rev-vdW-DF2 run on CF3C(O)O adsorbed on the Rh(211) surface finished: shortest O-Rh distance (adsorbate O, surface Rh) = 2.08 angstrom, O–C bond length in the adsorbate = 1.26 angstrom, C–C bond distance in the adsorbate = 1.55 angstrom, longest carbon-fluorine bond length in the adsorbate = 1.36 angstrom